Simulation summary

GaAl3N2P2 (Pm), +4.5% uniaxial strain along [001], other dimensions held; DFT-PBEsol; computed minimum direct band gap 0.461 eV
ordered In0.4Ga0.2Al0.4Sb (I-4m2); r2SCAN+D3(BJ)-ATM; computed minimum direct band gap 0.680 eV
Br6PtRa (R-3m); DFT-HSE06; computed minimum direct band gap 2.074 eV; direction-averaged hole mass mh (harmonic mean) 1.523 m_e; Hill shear modulus 5.20 GPa; VRH Young's modulus 13.25 GPa; C11 8.06 GPa; C12 4.68 GPa
germanium(IV) sulfide (Fdd2), -0.8% uniaxial strain along [010]; DFT-HSE06; computed minimum direct band gap 3.583 eV; strain-induced change in total energy 0.313 meV per atom; uniaxial stress σ (positive in tension) -0.434 GPa
In4P3As (Amm2); DFT (LDA); computed minimum direct band gap 0.224 eV
Pb2MgS3 (P-3m1); r2SCAN0+SOC; computed minimum direct band gap 1.770 eV
RbIrS2 (R-3m); WC; computed minimum direct band gap 1.327 eV
ordered Hg0.2Zn0.8Te (I-4m2), +3.6% shear strain between [100] and [001]; DFT-PBEsol; computed minimum direct band gap 0.626 eV
H2SeSr2 (I4/mmm), +6.75% shear strain between [110] and [001]; optB88-vdW; computed minimum direct band gap 2.454 eV
Cl2H5N (Imm2); DD-r2SCANH; computed minimum direct band gap 9.119 eV
TiSi2C3 (P3m1), at 10 GPa; GW (G0W0@PBEsol); computed minimum direct band gap 1.849 eV
NaSSeY (R3m); evGW0@PBEsol; computed minimum direct band gap 4.384 eV